Computed values

ZnMoO4 (zinc molybdate) (I-4, no. 82) | r2SCAN meta-GGA | self-trapping energy E_ST of a hole: 0.66 eV | hole polaron level depth (ε_pol − E_VBM): 1.65 eV
BeGaSiN3 (P21, no. 4) | r2SCAN meta-GGA | self-trapping energy E_ST of a hole: 0.10 eV | hole polaron level depth (ε_pol − E_VBM): 1.07 eV
RbGa4O(OH)3F8 (P1, no. 1) | r2SCAN meta-GGA | self-trapping energy E_ST of a hole: 1.50 eV | hole polaron level depth (ε_pol − E_VBM): 3.05 eV
Na2Si25C24H15I (P1, no. 1) | r2SCAN+rVV10 | self-trapping energy E_ST of a hole: 0.99 eV | hole polaron level depth (ε_pol − E_VBM): 2.05 eV
Dy15AsO24 (R3) | r2SCAN meta-GGA | self-trapping energy E_ST of a hole: 0.96 eV | hole polaron level depth (ε_pol − E_VBM): 2.03 eV
K8Mg7InOF23 (P4mm, no. 99) | r2SCAN+rVV10 | self-trapping energy E_ST of a hole: 1.42 eV | hole polaron level depth (ε_pol − E_VBM): 2.91 eV
GeAsSe (Pnna) | r2SCAN+rVV10 (remark: no self-trapped carrier was found) | self-trapping energy E_ST of a hole: 0.00 eV
Ca3O(CO4) (I4/mcm) | r2SCAN meta-GGA | self-trapping energy E_ST of a hole: 0.59 eV | hole polaron level depth (ε_pol − E_VBM): 2.17 eV
Ga2S3 (P-3c1) | r2SCAN+rVV10 | self-trapping energy E_ST of a hole: 0.22 eV | hole polaron level depth (ε_pol − E_VBM): 0.67 eV
CuAlCl4 (cuprous aluminum tetrachloride) (Pbca, no. 61) | r2SCAN+rVV10 | self-trapping energy E_ST of a hole: 0.27 eV | hole polaron level depth (ε_pol − E_VBM): 0.62 eV
Ga2Al2O5 (C2/c, no. 15) | r2SCAN meta-GGA | self-trapping energy E_ST of a hole: 0.72 eV | hole polaron level depth (ε_pol − E_VBM): 1.99 eV
ScAsO3 (R-3) | r2SCAN+rVV10 | self-trapping energy E_ST of a hole: 0.44 eV | hole polaron level depth (ε_pol − E_VBM): 1.59 eV
InSnF5 (P2/c) | r2SCAN+rVV10 | self-trapping energy E_ST of a hole: 1.06 eV | hole polaron level depth (ε_pol − E_VBM): 2.65 eV
NH4AgAl2(NH3)F8 (P1, no. 1) | r2SCAN+rVV10 | self-trapping energy E_ST of a hole: 1.20 eV | hole polaron level depth (ε_pol − E_VBM): 2.89 eV